First-principles data

ZrSi2 (Cmcm, orthorhombic), interstitial Ar diffusion, host Si pushed off its site and replaced by Ar in the relaxed initial state
functional: r²SCAN
remark: not checked against measurements; the small cell strains the saddle, raising its energy; reaching this path from the most stable site may cost more
migration energy Em along [100] excluding zero-point energy: 0.80 eV
migration energy Em along [100] including zero-point energy: 0.78 eV